Pt4NiCu3 (P4/mmm)
functional: rVV10
V/N: 14.1 Å³/atom